Computed values

1. Sr2CuO3 (distrontium copper trioxide) (Immm, no. 71), substitutional niobium impurity at the copper site (NbCu), 1 of 5 replaced: DFT-r2SCAN density of states within about 0.4 eV of the Fermi level 0.165 states/eV per atom
2. La3Ru (Pnma, no. 62), substitutional iron impurity at the ruthenium site (FeRu), 1 of 8 replaced: DFT-HSE06 density of states within about 0.4 eV of the Fermi level 0.847 states/eV per atom
3. CaAl2Si2 (P63/mmc): MS0 density of states within about 0.4 eV of the Fermi level 0.115 states/eV per atom
4. HfCo2Ga (P4/mmm, no. 123), substitutional gold impurity at the cobalt site (AuCo), 1 of 16 replaced: DFT-HSE06 (remark: doubtful: the average over energy may be far from the value at the Fermi level itself, and can even change the other way) density of states within about 0.4 eV of the Fermi level 0.346 states/eV per atom